Computed values

With hybrid DFT (HSE06), we obtain for orthorhombic tin(IV) selenide (space group #43) (remark: doubtful: it includes the strain energy of another functional's geometry) a formation energy of -0.4 eV/atom. Experiment gives SnSe2 (P-3m1) a formation enthalpy of -125 kJ/mol (298 K).